DFT results

M06-SX predicts that BeCN2 (I-4m2, no. 119) has a calculated minimum direct energy gap of 5.871 eV.